Simulation summary

| compound | symmetry | measured | method | remark | result |
|---|---|---|---|---|---|
| InPS4 | Pc | - | r²SCAN | - | high-frequency dielectric constant ε∞ 5.46 |
| TaTeSe | C2/m | - | vdW-DF3-opt2 | - | total magnetic moment per atom 0.00 μB/atom |
| sodium bromate | P213 | - | r²SCAN | - | total magnetic moment per atom 0.00 μB/atom |
| Bi2AlReO8 | Pm | - | HSE06 | - | theoretical E_gap 4.52 eV |
| NaLaO2 | I41/amd | - | r²SCAN | - | mean atomic volume 16.4 Å^3/atom |
| ZnHfF6 | R-3 | - | HSE06 | - | theoretical E_gap 8.68 eV |
| BaMgSn3 | Pnma | - | r²SCAN | - | mean atomic volume 31.4 Å^3/atom |
| LaRu2P2 | I4/mmm | - | r²SCAN | - | spin polarization of the current (negative for minority spin) 0.0 % |
| platinum(IV) selenide | R-3m | - | r2SCAN+D4 | - | E_f -0.42 eV/atom |
| molybdenum(IV) sulfide | C2/m | MoS2 (P63/mmc): cohesive energy = 5.18 eV per atom; MoS2 (hexagonal, molybdenite, P63/mmc): density = 5.06 g/cm³ (288 K) | r2SCAN+rVV10 | - | mass per unit volume 4.91 g/cc; energy relative to the most stable decomposition products 181 meV per atom; cohesion energy 4.86 eV/atom; electronic DOS g(EF) 0.35 per eV per atom |
| rubidium hydroxide | Cmc21 | - | r²SCAN | without LO-TO splitting | highest-frequency Γ mode without LO–TO splitting 3568 1/cm |
| Na2PtS2 | Immm | - | r2SCAN+rVV10 | - | E_f -1.00 eV/atom |
| actinium trichloride | P63/m | - | Boltzmann equation in r2SCAN+rVV10 | - | average κ_lat (r2SCAN+vdW, 300 K) 2.68 W m-1 K-1 |
| ZrGeSb | Pnma | - | r²SCAN | - | mass per unit volume 7.39 g/cc; energy relative to the most stable decomposition products 37 meV per atom; cohesion energy 4.65 eV/atom; electronic DOS g(EF) 0.42 per eV per atom |
| BaLa3O2 | R-3m | - | r²SCAN | - | E_f -1.83 eV/atom |
| Ca3AsBr3 | Pm-3m | - | DD-r2SCANH with spin-orbit coupling | - | theoretical E_gap 3.05 eV |